Simulation summary

1. LaRhPtGeSi (P4/nmm): DFT-r2SCAN density 9.70 g/cm³, energy above competing phases -15 meV/atom, cohesive energy 5.83 eV/atom, states at Fermi level 0.39 per eV per atom
2. LiNbN2 (P-3m1): DFT-r2SCAN computed band gap 1.9 eV
3. Ba2Bi2Se2S3 (Amm2): r2SCAN+rVV10 formation energy -1.3 eV per atom
4. BeCN2 (Cmc21): mBJ computed excess of the least direct gap over the band gap in mBJ 1.4 eV
5. SiPN3 (Cc): DFT-r2SCAN electronic permittivity by r2SCAN 3.92
6. potassium ferrite (P3121), transition: Néel: r2SCAN+U fit to orders, mean field mean-field Néel temperature by the fit to orders 1350 K
7. LiOH·2H2O (I4cm): r2SCAN+rVV10 volume 7 Å³ per atom
8. LiAuSe (Fddd): r2SCAN+rVV10 magnetic moment 0.0 μB per atom
9. RbWF7 (R3m): DFT-HSE06 magnetic moment 0.0 μB per atom
10. CuCo3O6 (R32): r2SCAN+U largest atomic moment 0.95 μB, magnetisation 0.00 T, lead of parallel spins over the best other order -8 meV per magnetic atom
11. Cu2(PO4)F (Fddd): r2SCANh magnetic moment 0.0 μB per atom
12. ZrNi3 (Pm-3m): DFT-PBE density 8.40 g/cm³, energy above competing phases 43 meV/atom, cohesive energy 5.55 eV/atom, states at Fermi level 0.42 per eV per atom; vs measured: ZrNi3 (P63/mmc): density 8.3 g/cm³
13. CsAuF2 (I4/mcm): DFT-HSE06 magnetic moment 0.0 μB per atom
14. Y3Mg2Cu3Tl (Amm2): DFT-r2SCAN magnetic moment 0.0 μB per atom
15. Ti2NiPt (Pmm2): DFT-r2SCAN density 9.99 g/cm³, energy above competing phases 72 meV/atom, cohesive energy 5.59 eV/atom, states at Fermi level 0.84 per eV per atom
16. FeNi2Pd (I4/mmm): DFT-r2SCAN density 9.62 g/cm³, energy above competing phases 73 meV/atom, cohesive energy 4.58 eV/atom, states at Fermi level 0.82 per eV per atom
17. LaZn3P3 (R3m): r2SCAN+rVV10 density 5.04 g/cm³, energy above competing phases 13 meV/atom, cohesive energy 3.59 eV/atom
18. CrCu2ZnGa2 (P4/mmm): DFT-r2SCAN shear modulus 28 GPa, Young's modulus 77 GPa
19. CoPdP6 (C2/m): DFT-r2SCAN shear modulus 91 GPa, Young's modulus 224 GPa
20. CaV5O11 (P-1): DFT-r2SCAN formation energy -2.7 eV per atom
21. TlCu4S3 (P4/mmm): HSEsol volume 17 Å³ per atom
22. ordered LiIn0.5Al0.5S2 (I-4), wavelength: 2090: crystal optics for second-harmonic generation (r2SCAN+rVV10's bands, shifted to HSE06's gap) birefringence at 2090 nm 0.045, shortest phase-matched harmonic 633 nm
23. NaBiSe2 (R-3m): DFT-HSE06 computed band gap 1.7 eV
24. NaYSi2O4(OH)4 (P21): r2SCAN+rVV10 formation energy -2.4 eV per atom
25. Ta6NiGe (Pm-3), non-spin-polarized: DFT-r2SCAN formation energy -0.1 eV per atom
26. KHgInO3 (P-1): DFT-r2SCAN formation energy -1.3 eV per atom
27. LiInSi2O6 pyroxene: the RPA on formation and cohesion (on PBEsol's orbitals) cohesive energy by the RPA 5.32 eV per atom
28. Mn3In2O8 (C2/m): r2SCAN+U computed least direct gap 1.42 eV
29. Li2MgO2 (P-3m1): DFT-r2SCAN electronic permittivity by r2SCAN 2.88
30. P2NH3S2 (Cm): r2SCAN+D4 density 1.81 g/cm³
31. LuY2O4I (Cmcm): DFT-HSE06 volume 17 Å³ per atom
32. Y2ZnTl (Fm-3m): DFT-r2SCAN volume 25 Å³ per atom